DFT-r2SCAN run on BaPa2O6 [Pnma], element: O finished: energy to create one oxygen vacancy on a crystal facet = 5.71 eV
DFT-r2SCAN run on Y2Th2UO10 [No. 166], element: O finished: energy to create one oxygen vacancy on a crystal facet = 3.90 eV